Calculations on N2 on Si0.5Ge0.5(100)-(2×1):Cl, one Cl on every dimer atom (coverage 0.82 per nm², intact) with ωB97M-V//r²SCAN+rVV10 (remark: not checked against measurements; one random arrangement of the alloy) yield an E_slab+ads − E_slab − E_ads,free of -0.10 eV.

With r²SCAN on r²SCAN+rVV10 geometries, we obtain for one Ne atom in amorphous phosphosilicate with a 1:8 phosphorus-to-silicon atom ratio (represented by Si32P4O74) (at one cell's bottleneck, in a ring of 6 Si and 6 O atoms, centred 2.25 Å from the nearest atom of the undisturbed glass, closest contact Ne to O 2.46 Å) (remark: not checked against measurements; the glass is a bond-switching model; the top is approximate, as no saddle converged) a permeation activation energy E_P (maximum along the most favorable pathway through the glass, measured from the free gas) of 0.58 eV and a migration energy E_m (deepest site to the peak of the lowest-barrier path across the glass) of 0.64 eV.

Calculations on BaAu2 [P6/mmm] (r2SCAN structure) with r²SCAN with spin–orbit coupling + Boltzmann transport with a constant mean free path (remark: the same calculation in r2SCAN missed its lab check) yield an ordinary low-field Hall coefficient R_H for B ∥ a at 295 K (negative for electrons) of -10.1 ×10⁻¹⁰ m³/C, an ordinary Hall coefficient R_0 in the low-field limit (T = 295 K, H ∥ c, negative for electrons) of -5.31 ×10⁻¹⁰ m³/C and an ordinary R_H at 295 K (low-field limit, directional average, negative if electron-like) of -8.52 ×10⁻¹⁰ m³/C.

Calculations on a lone H2O molecule on substrate-free graphene with a C6 ring vacancy whose 6 perimeter carbon sites are occupied by nitrogen (in its physisorption well) with r²SCAN+rVV10 yield a center-of-mass distance from the midplane of the sheet of 1.57 Å, a lateral center-of-mass offset from the defect center of 0.01 Å, an angle between the line from the molecule's O to the mean of its H and the normal that points away from the sheet of 180 degrees, a net charge of the molecule from Bader analysis of -0.02 e, a closest H(molecule)···N(sheet) contact of 2.30 Å and a longest O-H bond length in the molecule of 0.971 Å.

Calculations on a surface Ni atom (bonded to 6 Al and 4 Ni, and to O of the adsorbate; 0.2 Å below the adsorbate-free surface's top heavy atom; one of 2 alike) beside reacted O2 (split into 2 × O (on Al and Ni)) on pristine NiAl (110) facet (coverage 1.08 per nm²) with PBEsol ΔSCF on r²SCAN+rVV10 geometries (remark: its lab check passed, but had no case like this; other products may be lower) yield a Ni 2p3/2 core-level binding energy relative to E_F (calibrated against one experimental peak) of 852.49 eV and a Ni 2p3/2 CLS relative to the substrate component of -0.38 eV.

With RPBE//rev-vdW-DF2, we obtain for the reaction Co(iPr-amd)* + O* → Co(CH3CH(CH2)NC(CH3)NCH(CH3)CH3)* + OH* on Co(0001) (iPr-amd: N,N'-diisopropylacetamidinate) (remark: this method puts whole depositions too far uphill) a surface reaction energy ΔE, each adsorbate in its own cell of 0.40 eV.

Calculations on the reactant complex of the gas-phase protolysis NbCl5 + (CH3)3CNH2 → Nb((CH3)3CNH)Cl4 + HCl (singlet) with ωB97X-D3(BJ) yield a distance between the Nb and Cl atoms whose bond is broken in the reaction of 2.32 Å, a Nb-Cl Mayer bond order (bond broken by the reaction) of 1.11, a distance between the H and N atoms whose bond is broken in the reaction of 1.02 Å, a H-N Mayer bond order (bond broken by the reaction) of 0.95, a r(Nb–N) for the bond made in the reaction of 2.35 Å and a Mayer bond order of the Nb–N bond formed in the reaction of 0.41.

Calculations on cobalt at the gallium position (Co_Ga) in InGaZnO4 [P2/m] (Ga and Zn ordered in rows, charge 0, spin 2, about Cs symmetry, nucleus: Zn with 4 O at 1.98 to 2.01 Å, 3.34 Å from the atom with the most spin, mean of 2 alike) with r²SCAN on HSE06 geometries (remark: the isotropic part lacks core polarization) yield an a_iso(⁶⁷Zn) of 1.08 MHz and a ⁶⁷Zn anisotropic hyperfine constant b (A∥ = a + 2b) of 0.37 MHz.

With r²SCAN+rVV10, we obtain for the etch step (*O)2Si(OH)2 + HCl(g) → (*O)SiCl(OH)2 + *OH (HCl breaking the Si-O back bond) on α-quartz SiO2(0001) with 9.7 geminal silanols per nm² (1.44 nm² cell) a d_Si-Cl (new bond, product) of 2.05 Å and a d_O-H (new bond, product) of 0.96 Å.

With harmonic transition-state theory on r²SCAN+rVV10//rev-vdW-DF2, we obtain for cyclo[CH(SiH)CHCHCHCH]* ⟶ cyclo[CH(Si)CHCHCHCH]* + H* on NbSi2(10-12) with Si termination (remark: the same calculation in rev-vdW-DF2 missed its lab check on barriers) a log10 k_fwd (s⁻¹) at 200 °C of 13.0, a log10 k_fwd (s⁻¹) at 300 °C of 13.1, a log10 k_fwd (s⁻¹) at 400 °C of 13.1 and a log10 of the reverse rate constant in s⁻¹ at 300 °C, per site at unit coverages of 9.2.

With rev-vdW-DF2, we obtain for the band of the Si-H stretch of SiH bonded to three Si (one mode per cell) at the reacting site after the step SiH3Cl(g) → SiH2Cl* + H* (at the two atoms of one dimer (bare Si and bare Si)) on clean Si(001)-(2×1) surface (2.4 nm² cell) (remark: not checked against measurements; the product may have lower forms) an infrared intensity per cell for polarization perpendicular to the surface of 9.4 km/mol.

With RPBE//rev-vdW-DF2, we obtain for Ru(10-15) with adsorbed Ru(CO)2 (remark: the same calculation in rev-vdW-DF2 missed its lab check) an E_form using solid Ru and CH4, H2O and H2 gases as references of 2.65 eV.

With DD-PBE0 on HSE06 geometries, we obtain for lanthanum at the hafnium position neighboring a vacant oxygen site (La_Hf–Va_O) in baddeleyite-type HfO2 (charge 0, spin 1/2, on the O site with 3 Hf at a mean 2.08 Å, about C1 symmetry, nucleus: Hf with 7 O at 2.03 to 2.26 Å, 3.52 Å from the atom with the most spin) an integrated spin magnetization in the atom's Voronoi volume of 0.005 electrons.

Calculations on a C atom (bonded to 3 H and O) of intact adsorbed MeOH on a-Al2O3 with OH coverage of 7.2 nm⁻² (coverage 0.90 per nm²) with HSE06 ΔSCF on r²SCAN+rVV10 geometries (remark: one small patch, and a learned potential made the glass; the surface is metastable, as it has a lower form) yield a C 1s core-level binding energy (CLBE, from the surface's pre-adsorption vacuum level, aligned to one measured peak) of 292.61 eV.

Calculations on a fluorine interstitial (F_i) in α-GaN (charge 0, spin 1/2, about Cs symmetry, nucleus: Ga with 4 N at 1.88 to 1.95 Å, 1.88 Å from the atom with the most spin) with DD-PBE0 on HSE06 geometries (remark: this charge is never the stable one; the isotropic part lacks core polarization) yield a Fermi contact term for ⁶⁹Ga of -101 MHz and a b(⁶⁹Ga) (axial hf term, A∥ = a + 2b) of 2.32 MHz.

With r²SCAN with HSE06 band edges, we obtain for Br on As's site in zinc-blende AlAs [F-43m] (remark: such peaks were too low in GaN) a peak emission energy E_em for hole capture at charge +1 (if radiative) of 1.09 eV.

Calculations on the Br–Xe pair (neutral atoms, isolated) (lowest electronic state found, relative to the separate atoms) with scalar-relativistic PBE0 (remark: not checked against measurements) yield an interatomic potential energy U(r) at r = 0.7 Å of 945.1 eV, an interatomic potential energy U(r) at r = 0.8 Å of 576.9 eV, an interatomic potential energy U(r) at r = 0.9 Å of 364.6 eV, an interatomic potential energy U(r) at r = 1 Å of 240.7 eV, an interatomic potential energy U(r) at r = 1.1 Å of 164.2 eV and an interatomic potential energy U(r) at r = 1.2 Å of 114.0 eV.

With ωB97M-V/SMD//B3LYP-D4, we obtain for the cleavage of the Ga–P bond by aqueous OH⁻ in the Ga(OH)2(H2O)-PH2 cluster model of GaP (2 further explicit waters, etchant at 1 mol/L, an alternative to the lowest path found, hydrolysis) (remark: this method missed its lab check; the metal has fewer neighbors than in many solids, so may react far more easily than its film; the metal may hold too few waters; ωB97M-V's barriers on metals are below measured ones) a largest free energy barrier at 25 °C measured from the reactants or any preceding minimum of 108.3 kJ mol⁻¹.

Calculations on gaseous HfCl(OMe) (name: chloro(methoxo)hafnium) with ωB97X-D3(BJ) yield an interatomic distance d(Hf-Cl) of 2.351 Å, an interatomic distance d(Hf-O) of 1.886 Å and a Cl-Hf-O bond angle of 158 °.

Calculations on an O atom (bonded to 1 Al at 1.75 Å and 2 Hf at 2.08 to 2.13 Å; 2.1 Å from the defect's centre; 0.6 Å into the amorphous Al2O3 from the interface) at an O vacancy (charge +2; 1.9 Å into the amorphous Al2O3 from the interface) in a stack of all-amorphous HfO2-on-Al2O3 stack with r²SCAN ΔSCF on HSE06 geometries (remark: atoms' shifts narrowly missed their lab check; one small model of the interface; includes a wider rearrangement of the stack) yield a ΔE_B(O 1s) relative to the same atom in the defect-free system of 0.31 eV.

With PBE0-D3(BJ), we obtain for gaseous InH2(NCO) an In-L bond length (L bound through H) of 1.702 Å, an In-L bond length (L bound through N) of 2.048 Å, an intrinsic atomic orbital (IAO) charge of the central In atom of 0.85 e and a q_Bader(In), central atom of 1.32 e.

With DFT-r2SCAN, we obtain for an O vacancy holding one H in amorphous In-Ga-Zn oxide (In:Ga:Zn = 1:1:2) (charge -1, with H bonded to Zn at 1.60 Å, Zn at 1.75 Å, and 2.58 Å from the nearest O) (remark: a learned potential made the glass; this method's wavenumbers just missed their lab check) a frequency of the highest harmonic H mode of 1720 cm⁻¹ and a H Bader charge of -0.46 e.

Calculations on the reaction PH3(g) → PH2* + H* (dissociative adsorption) at the two atoms of one dimer (bare Si and bare Si) on clean Si(001)-2×1, with one P atom in the nearest like top site that isn't bonded to the site (2.36 nm² cell) with RPBE//r²SCAN+rVV10 (remark: r2SCAN+rVV10 missed its lab check on barriers; the adsorbed state is at another site) yield a forward reaction barrier from the adsorbed state of 0.69 eV.

Calculations on gaseous pyrrolidine with ωB97X-D3(BJ) yield a least positive Hirshfeld (stockholder) charge carried by any one CH2 group of 0.00 e, a maximum Hirshfeld partial charge among the CH2 groups of 0.06 e and a stockholder (Hirshfeld) charge on the NH group of -0.11 e.